## Pd2AuAgSn4 (P2/m)
r²SCAN results
D(E) averaged from about 0.4 eV below to about 0.4 eV above EF: 0.349 states/eV per atom

## SrAl3Si (I4mm), Ge substituting for Si, 1 in 5
HSE results
D(E) averaged from about 0.4 eV below to about 0.4 eV above EF: 0.332 states/eV per atom

## Hf3V (Fm-3m, no. 225)
GGA-PBEsol results
D(E) averaged from about 0.4 eV below to about 0.4 eV above EF: 1.562 states/eV per atom
spin polarization near the Fermi level: -13.38 %
maximum site-projected spin moment: 1.617 μ_B

## CaCoGa4 (Cmcm, no. 63)
r²SCAN results
D(E) averaged from about 0.4 eV below to about 0.4 eV above EF: 0.486 states/eV per atom